## ordered SnS0.75Se0.25 (#123)
PBEsol results
elastic constant C44: 18.64 GPa
Poisson's ratio (Hill average): 0.270
longitudinal speed of sound in a polycrystal: 4.325 km/s
transverse speed of sound in a polycrystal: 2.428 km/s
elastic Debye temperature: 277.8 K

## Sr3CaSO3 (#38)
HSE06 results
remark: doubtful
mean electron mass: 0.48 electron masses

## lead germanide (PbGe9) (#160)
PBEsol results
density of states within about 0.2 eV of the Fermi level: 0.091 states/eV per atom

## yttrium titanium oxide (Y3TiO) (#221)
PBEsol results
elastic constant C44: 56.12 GPa
largest spin moment on one atom: 0.793 μB
Poisson's ratio (Hill average): 0.255
longitudinal speed of sound in a polycrystal: 4.931 km/s
transverse speed of sound in a polycrystal: 2.829 km/s
elastic Debye temperature: 339.1 K

## La3In2Ga intermetallic (#164), +1.5% uniaxial deformation along [11-20]
PBEsol results
volume: 28.4 Å³ per atom

## calcium magnesium rhodium oxide (CaMgRh2O2) (#69)
PBEsol results
volume: 14.1 Å³ per atom

## gallium yttrium nitride (GaY4N5) (#44)
r2SCAN results
mean electron mass: 0.33 electron masses

## TiNH (F-43m), +3% shear strain between [001] and [110]
TPSS results
energy relative to the unstrained cell: 0.184 meV/atom
shear stress: 0.599 GPa

## Hf2TiCoV4Ge4 (#38), external pressure of 15 GPa
PBEsol+DMFT results
largest lasting moment of a d shell in the paramagnet: 0.347 μB
largest instantaneous moment of a d shell: 1.820 μB
mass enhancement of the quasiparticles: 1.308

## lithium tin chloride (LiSn2Cl5) (#1)
SevenNet-0 (machine-learned potential) results
energy of formation: -1.27 eV per atom

## tantalum ruthenium silicide (TaRuSi) (#63), at the lattice parameters of TaCoSi
AM05 results
density of states within about 0.2 eV of the Fermi level: 0.764 states/eV per atom

## K2CaZnSTe2 (#8)
LDA results
mean electron mass: 0.24 electron masses